With WC, we obtain for cubic PtCu2Al (F-43m) a mean density of states in a window of roughly ±0.2 eV centred on EF of 0.313 states/eV per atom and an average band velocity magnitude at EF of 10.29 10⁵ m/s. Calculations on Bi2S2Se (R-3m) (-0.8% uniaxial strain along [1-100]) with rev-vdW-DF2 (remark: without LO-TO splitting) yield a highest Γ-point phonon frequency of 249 cm^-1. Calculations on In2GaAl2P5 (I-4m2) with r²SCAN yield a stiffness matrix element C13 of 59.95 GPa, a stiffness matrix element C33 of 119.1 GPa, a stiffness matrix element C44 of 57.48 GPa, a VRH Poisson's ratio of 0.265, an empirical Vickers hardness estimate of 6.731 GPa and a vL (polycrystal) of 6.084 km/s. Calculations on CaMgS2 (Cmcm) with GGA-PBEsol yield a CBM effective mass of 0.56 mₑ.